HISS predicts that the V_O–H_i complex in monoclinic hafnium dioxide (O sublattice position coordinated by 4 Hf atoms, mean separation 2.20 Å, total spin magnetization 1 μB (charge state 0), 0 μB (charge state -1), metastable state of the 0 defect) (remark: one charge is never the lowest (negative U); one vibration describes it poorly; such values missed their lab check) has a Huang-Rhys parameter for charge state 0, from the relaxed geometry of charge state -1 of 34, a ħω_eff, charge state q = 0, along the 0/-1 configuration coordinate of 48 meV, a Huang-Rhys parameter for charge state -1, from the relaxed geometry of charge state 0 of 27 and a ħω_eff, charge state q = -1, along the 0/-1 configuration coordinate of 44 meV. DD-r2SCAN gives the N_O–H_i complex in c-indium sesquioxide (net magnetization 1 μB (q = +3), 0 μB (q = +2), metastable geometry for q = +3) (remark: it has rearranged away from the named sites; one charge is never the lowest (negative U); the pair isn't bound at some charges; one vibration describes it poorly; such values missed their lab check) a Huang-Rhys parameter for charge state +3, from the relaxed geometry of charge state +2 of 49, a ħω_eff, charge state q = +3, along the +3/+2 configuration coordinate of 23 meV, a Huang-Rhys parameter for charge state +2, from the relaxed geometry of charge state +3 of 47, a ħω_eff, charge state q = +2, along the +3/+2 configuration coordinate of 28 meV and a photoluminescence linewidth at 0 K for recombination of a conduction-band electron with the defect in charge state +3 of 0.46 eV. r2SCAN meta-GGA predicts that the C_O–K_i complex in α-quartz silicon(IV) oxide [P3221] (net magnetization 2 μB (q = +1), 1 μB (q = 0), metastable geometry for q = +1) (remark: one vibration describes it poorly; from an extrapolated curve; such values missed their lab check) has a Huang-Rhys parameter for charge state +1, from the relaxed geometry of charge state 0 of 56. HSE06 hybrid DFT gives P on C's site next to interstitial C in 4H-SiC [P63mc] (on the quasi-cubic site of C, net spin 0 μB at charge +3 and 1 μB at charge +2, in a metastable form at charge +3) (remark: it has rearranged away from the named sites; the pair isn't bound at some charges; one vibration describes it poorly; such values missed their lab check) a Huang-Rhys parameter for charge state +3, from the relaxed geometry of charge state +2 of 15, a ħω_eff, charge state q = +3, along the +3/+2 configuration coordinate of 41 meV, a Huang-Rhys parameter for charge state +2, from the relaxed geometry of charge state +3 of 12 and a ħω_eff, charge state q = +2, along the +3/+2 configuration coordinate of 63 meV. HISS gives the Ga_Ge–S_Ge complex in diamond-cubic germanium [Fd-3m] (total magnetization (μB): 1 for q = 0, 0 for q = -1) (remark: it has rearranged away from the named sites; one vibration describes it poorly; such values missed their lab check) a Huang-Rhys parameter for charge state 0, from the relaxed geometry of charge state -1 of 45, a ħω_eff, charge state q = 0, along the 0/-1 configuration coordinate of 14 meV, a Huang-Rhys parameter for charge state -1, from the relaxed geometry of charge state 0 of 23, a ħω_eff, charge state q = -1, along the 0/-1 configuration coordinate of 13 meV and a 0 K emission peak width (FWHM) for capture of a VBM hole by the -1 charge state of 0.18 eV. DD-r2SCAN predicts that the point defect O_N in orthorhombic disilicon dinitride oxide (Si2N2O) [Cmc21] (total magnetization (μB): 0 for q = +1, 1 for q = 0) (remark: one charge is never the lowest (negative U); one vibration describes it poorly; such values missed their lab check) has a Huang-Rhys parameter for charge state +1, from the relaxed geometry of charge state 0 of 49, a ħω_eff, charge state q = +1, along the +1/0 configuration coordinate of 60 meV, a ħω_eff, charge state q = 0, along the +1/0 configuration coordinate of 46 meV and a 0 K emission peak width (FWHM) for capture of a VBM hole by the 0 charge state of 0.64 eV. HISS predicts that the point defect V_B in h-boron nitride [P63/mmc] (net magnetization 1 μB (q = -2), 0 μB (q = -3), metastable geometry for q = -2) (remark: an unsure charge correction; one vibration describes it poorly; such values missed their lab check) has a Huang-Rhys parameter for charge state -2, from the relaxed geometry of charge state -3 of 48, a ħω_eff, charge state q = -2, along the -2/-3 configuration coordinate of 32 meV, a Huang-Rhys parameter for charge state -3, from the relaxed geometry of charge state -2 of 8.4, a ħω_eff, charge state q = -3, along the -2/-3 configuration coordinate of 75 meV and a photoluminescence linewidth at 0 K for recombination of a conduction-band electron with the defect in charge state -2 of 0.37 eV. HSE06 hybrid DFT predicts that the point defect As_O in alpha-aluminium oxide (total magnetization (μB): 0 for q = +1, 1 for q = 0) (remark: a lower electronic state was found; one vibration describes it poorly; such values missed their lab check) has a Huang-Rhys parameter for charge state +1, from the relaxed geometry of charge state 0 of 44, a ħω_eff, charge state q = +1, along the +1/0 configuration coordinate of 31 meV, a Huang-Rhys parameter for charge state 0, from the relaxed geometry of charge state +1 of 84, a ħω_eff, charge state q = 0, along the +1/0 configuration coordinate of 27 meV, a photoluminescence linewidth at 0 K for recombination of a conduction-band electron with the defect in charge state +1 of 0.66 eV and a 0 K emission peak width (FWHM) for capture of a VBM hole by the 0 charge state of 0.50 eV.